* LaUCd2Sb2O2 (P4mm): HSE06 theoretical band gap 0.7 eV